{"formula": "cubic OsIr7Al8", "sg": "Pm-3m", "case": "spin-orbit: if heavy", "xc": "the Boltzmann equation for a metal (r²SCAN, scaled by Ziman's formula, with PBEsol's spin-orbit correction)", "phonon-limited resistivity at 77 K by Ziman's formula in r2SCAN, with any correction for spin-orbit coupling [μΩ cm]": 0.28}
{"formula": "orthorhombic LuHf2Be2Ge2", "sg": "Immm", "case": "spin-orbit: if heavy", "xc": "the Boltzmann equation for a metal (r²SCAN, scaled by Ziman's formula, with PBEsol's spin-orbit correction)", "phonon-limited resistivity at 77 K by Ziman's formula in r2SCAN, with any correction for spin-orbit coupling [μΩ cm]": 3.47}
{"formula": "Hf3C2N", "sg": "Immm", "case": "spin-orbit: if heavy", "xc": "the Boltzmann equation for a metal (r²SCAN, scaled by Ziman's formula, with PBEsol's spin-orbit correction)", "phonon-limited resistivity at 77 K by Ziman's formula in r2SCAN, with any correction for spin-orbit coupling [μΩ cm]": 1.08}
{"formula": "tetragonal Mg4PtCu", "sg": "I422", "case": "spin-orbit: if heavy", "xc": "the Boltzmann equation for a metal (r²SCAN, scaled by Ziman's formula, with PBEsol's spin-orbit correction)", "phonon-limited resistivity at 77 K by Ziman's formula in r2SCAN, with any correction for spin-orbit coupling [μΩ cm]": 1.33}
{"formula": "TaMo2", "sg": "P4/mmm", "xc": "the Boltzmann equation for a metal (r²SCAN, scaled by Ziman's formula, with PBEsol's spin-orbit correction)", "phonon-limited resistivity at 77 K by Ziman's formula in r2SCAN, with any correction for spin-orbit coupling [μΩ cm]": 0.60}
{"formula": "orthorhombic Cs3In6Sb2As4", "sg": "Immm", "case": "spin-orbit: if heavy", "xc": "the Boltzmann equation for a metal (r²SCAN, scaled by Ziman's formula, with PBEsol's spin-orbit correction)", "phonon-limited resistivity at 77 K by Ziman's formula in r2SCAN, with any correction for spin-orbit coupling [μΩ cm]": 11.29}
{"formula": "trigonal Na2LuS2", "sg": "P-3m1", "case": "spin-orbit: if heavy", "xc": "the Boltzmann equation for a metal (r²SCAN, scaled by Ziman's formula, with PBEsol's spin-orbit correction)", "phonon-limited resistivity at 77 K by Ziman's formula in r2SCAN, with any correction for spin-orbit coupling [μΩ cm]": 4.69}
{"formula": "tetragonal Ac2MgCd3Al4", "sg": "P-4m2", "case": "spin-orbit: if heavy", "xc": "the Boltzmann equation for a metal (r²SCAN, scaled by Ziman's formula, with PBEsol's spin-orbit correction)", "phonon-limited resistivity at 77 K by Ziman's formula in r2SCAN, with any correction for spin-orbit coupling [μΩ cm]": 2.67}
{"formula": "tetragonal Ta3Ru2", "sg": "P4/m", "case": "spin-orbit: if heavy", "xc": "the Boltzmann equation for a metal (r²SCAN, scaled by Ziman's formula, with PBEsol's spin-orbit correction)", "phonon-limited resistivity at 77 K by Ziman's formula in r2SCAN, with any correction for spin-orbit coupling [μΩ cm]": 20.96}
{"formula": "tetragonal La3Th2As5", "sg": "I4/mmm", "case": "spin-orbit: if heavy", "xc": "the Boltzmann equation for a metal (r²SCAN, scaled by Ziman's formula, with PBEsol's spin-orbit correction)", "phonon-limited resistivity at 77 K by Ziman's formula in r2SCAN, with any correction for spin-orbit coupling [μΩ cm]": 3.93}
{"formula": "rhombohedral Ge3Te4", "sg": "R-3m", "case": "spin-orbit: if heavy", "xc": "the Boltzmann equation for a metal (r²SCAN, scaled by Ziman's formula, with PBEsol's spin-orbit correction)", "phonon-limited resistivity at 77 K by Ziman's formula in r2SCAN, with any correction for spin-orbit coupling [μΩ cm]": 16.85}
{"formula": "cubic Li2PdSn", "sg": "F-43m", "case": "spin-orbit: if heavy", "xc": "the Boltzmann equation for a metal (r²SCAN, scaled by Ziman's formula, with PBEsol's spin-orbit correction)", "phonon-limited resistivity at 77 K by Ziman's formula in r2SCAN, with any correction for spin-orbit coupling [μΩ cm]": 1.48}
{"formula": "trigonal ditantalum nitride (Ta2N)", "sg": "P-31m", "case": "spin-orbit: if heavy", "xc": "the Boltzmann equation for a metal (r²SCAN, scaled by Ziman's formula, with PBEsol's spin-orbit correction)", "phonon-limited resistivity at 77 K by Ziman's formula in r2SCAN, with any correction for spin-orbit coupling [μΩ cm]": 5.38}
{"formula": "hexagonal HfAlB4", "sg": "P6/mmm", "case": "spin-orbit: if heavy", "xc": "the Boltzmann equation for a metal (r²SCAN, scaled by Ziman's formula, with PBEsol's spin-orbit correction)", "phonon-limited resistivity at 77 K by Ziman's formula in r2SCAN, with any correction for spin-orbit coupling [μΩ cm]": 0.79}
{"formula": "rhombohedral nickel(II) telluride (NiTe)", "sg": "R3m", "case": "spin-orbit: if heavy", "xc": "the Boltzmann equation for a metal (r²SCAN, scaled by Ziman's formula, with PBEsol's spin-orbit correction)", "phonon-limited resistivity at 77 K by Ziman's formula in r2SCAN, with any correction for spin-orbit coupling [μΩ cm]": 4.39}
{"formula": "rocksalt tantalum monocarbide", "case": "spin-orbit: if heavy", "xc": "the Boltzmann equation for a metal (r²SCAN, scaled by Ziman's formula, with PBEsol's spin-orbit correction)", "phonon-limited resistivity at 77 K by Ziman's formula in r2SCAN, with any correction for spin-orbit coupling [μΩ cm]": 3.33}